First-principles data

Formula & Symmetry & Case & Theory & Remark & Result \\
\hline
Rb2MnF4 & I4/mmm & - & HSE06 hybrid DFT & not the ground state & highest spin magnetic moment among all atomic sites 4.460 μB \\
trigonal Ca1 F6 V1 Zn1 & P312 & +1.2% (0001) biaxial strain & HSE06 hybrid DFT & - & highest spin magnetic moment among all atomic sites 2.455 μB; elastic strain energy 1.203 meV atom⁻¹; mean in-plane stress (negative in compression) 1.199 GPa \\
VInSbF6 & P3 & +2% biaxial strain in the (0001) plane & HSE06 hybrid DFT & - & highest spin magnetic moment among all atomic sites 2.695 μB \\
monoclinic As1 Fe1 Ga2 S3 & Cm & using the Ga₂AlAsS₃ cell parameters & MGGAC & - & highest spin magnetic moment among all atomic sites 3.838 μB \\
triclinic O8 Ti1 V2 Zr1 & P1 & - & HSE06 hybrid DFT & - & highest spin magnetic moment among all atomic sites 0.831 μB; alloy formation enthalpy from the Pc parent compounds ZrVO₄ and TiVO₄ 10.72 meV atom⁻¹ \\
Sr2MnO2Cl2 & I4/mmm & -1.6% uniaxial strain along [001] & MS1 & - & highest spin magnetic moment among all atomic sites 4.486 μB \\
rhombohedral Ba3 Ni1 O4 & R3̄c & +2.4% axial strain in the [112̄0] direction & HSE06 hybrid DFT & - & highest spin magnetic moment among all atomic sites 1.520 μB; elastic strain energy 2.927 meV atom⁻¹; σ_uniaxial (tensile > 0) 2.018 GPa \\
tetragonal Mn1 O6 Sn1 Sr2 & I4/m & +2.4% (001) biaxial strain & r2SCAN meta-GGA & - & highest spin magnetic moment among all atomic sites 2.628 μB; elastic strain energy 13.31 meV atom⁻¹; mean in-plane stress (negative in compression) 7.122 GPa \\